Within r2SCAN+rVV10, a Pca2_1 HfO2 (011) slab in vacuum (12 cation layers) (polar axis c, with 3 H2O taken up on each face and 1 × (H⁺ taken off on the positive face and H⁺ added on the negative face) per 37 Å² cell) (remark: not checked against measurements) is found to have a mean bond length in cation plane 1 from the P+ surface of 2.106 Å, a mean bond length in cation plane 2 from the P+ surface of 2.140 Å, a mean bond length in cation plane 3 from the P+ surface of 2.130 Å, a mean bond length in cation plane 4 from the P+ surface of 2.131 Å, a mean bond length in cation plane 5 from the P+ surface of 2.131 Å and a mean bond length in cation plane 6 from the P+ surface of 2.131 Å. a free-standing (001) film of 6 cation layers cut from monoclinic (P21/c) Hf0.5Zr0.5O2 (Hf and Zr in alternate planes, at +3% biaxial strain, bare) was studied in r2SCAN+rVV10 (remark: not checked against measurements), where its avg. bond length (cation layer no. 1 from the surface, top/bottom avg.) equals 2.058 Å, its avg. bond length (cation layer no. 2 from the surface, top/bottom avg.) equals 2.117 Å and its avg. bond length (cation layer no. 3 from the surface, top/bottom avg.) equals 2.140 Å. a free-standing (100) film of 6 cation layers cut from polar orthorhombic (Pca21) ZrO2 (polar axis c, with 2 NH3 taken up on each face per 26 Å² cell) was studied in r2SCAN+rVV10 (remark: not checked against measurements), where its avg. bond length (cation layer no. 1 from the surface, top/bottom avg.) equals 2.096 Å, its avg. bond length (cation layer no. 2 from the surface, top/bottom avg.) equals 2.121 Å and its avg. bond length (cation layer no. 3 from the surface, top/bottom avg.) equals 2.136 Å.